r2SCAN meta-GGA gives V2NbTa2C5 (I4/mmm) a density of states within about 0.2 eV of the Fermi level of 0.461 states/eV per atom. PBEsol+D3(BJ) gives the B2PAs (110) surface (I-42d) (8.2 Å film) an ionization potential of 5.34 eV. r2SCAN+rVV10 gives the (001) surface of Pd2AsSe (P21/c) (11.4 Å film) a theoretical band gap of 0.00 eV. r2SCAN meta-GGA gives a neutral Ge vacancy (site 3 of 3) in FeGe3 (P-1) (32-atom cell, Fe-rich) a defect formation energy of 1.46 eV.